triclinic Ta2Sc2BC2 in P1, triclinic by HSE03 -> atomic volume 14.0 Å3/atom
trigonal Pd4Co3Fe3 in P3m1, trigonal by DFT-r2SCAN -> atomic volume 13.1 Å3/atom
monoclinic TiHfSSe3 in Pm, monoclinic by r2SCAN+D3(BJ) -> atomic volume 22.8 Å3/atom
monoclinic Sc4As2SbSe in P2/m, monoclinic, under biaxial strain of +3.6% in the (001) plane by DFT-r2SCAN -> atomic volume 22.8 Å3/atom